Formula & Space group & Case & Theory & Remark & Result \\
\hline
monoclinic BiSbS$_3$ & #5 & +1.2% (100) biaxial strain & DFT-r2SCAN & - & hole eff. mass (directional harmonic avg.) 1.062 m_0 \\
Ga2Al5As7 & C2 & +3% biaxial strain in the (100) plane, other dimensions held & DFT-PBEsol & - & hole eff. mass (directional harmonic avg.) 0.148 m_0; average in-plane stress (tensile positive) 4.367 GPa \\
tetragonal BeZn$_4$Te$_5$ & #119 & - & vdW-DF-cx & - & hole eff. mass (directional harmonic avg.) 0.207 m_0 \\
alpha-LiMgP & - & - & PBE+D3 & - & hole eff. mass (directional harmonic avg.) 0.382 m_0 \\
monoclinic AlNbO$_4$ & #13 & - & WC & doubtful & hole eff. mass (directional harmonic avg.) 2.295 m_0 \\
K3Cu3As2 & R-3m & - & DFT-r2SCAN & - & hole eff. mass (directional harmonic avg.) 0.907 m_0 \\
MgGeO3 & P4mm & at 0.5 GPa & revPBE+D3(BJ) & doubtful & hole eff. mass (directional harmonic avg.) 1.183 m_0 \\
cubic CsKTeCl$_6$ & #216 & +1.5% (111) biaxial strain & vdW-DF-C09 & - & hole eff. mass (directional harmonic avg.) 1.611 m_0; strain energy E$_s$ 1.745 meV atom⁻¹; average in-plane stress (tensile positive) 0.635 GPa \\